{"compound": "rhombohedral AlLaO3", "system": "vanadium-for-Al substitution, in its lowest form at each charge", "method": "HSE06", "remark": "rough, as the host's stress is far from linear; the supercell may bias an open shell's anisotropy; it may have changed its form; not checked against measurements", "transition level above the valence band top at -2% biaxial strain in the (001) plane (+2/+1) [eV]": 1.628}
{"compound": "4H-CSi", "space_group": "P63mc", "system": "Be-for-Si substitution complexed with a Sc-for-Si substitution, in its lowest form at each charge", "method": "HSE06", "remark": "it may have changed its form; not checked against measurements", "transition level above the valence band top at -2% biaxial strain in the (001) plane (0/-1) [eV]": 0.234, "transition level above the valence band top at +2% biaxial strain in the (001) plane (0/-1) [eV]": 0.615}
{"compound": "monoclinic HfO2", "space_group": "P21/c", "system": "Ba-for-Hf substitution complexed with a Nb-for-Hf substitution, in its lowest form at each charge", "method": "HSE06", "remark": "the supercell may bias an open shell's anisotropy; it may have changed its form; not checked against measurements", "transition level above the valence band top at -2% biaxial strain in the (001) plane (-1/-2) [eV]": 4.534}